Simulation summary

r²SCAN predicts that Nb at the Σ19 (116)[1-10] symmetric tilt grain boundary in bcc Mo (one solute atom per 0.61 nm²) (remark: not checked against measurements) has a free surface segregation energy E_seg (bulk Mo substitutional reference, as-cleaved solute site, exothermic negative) of -0.05 eV.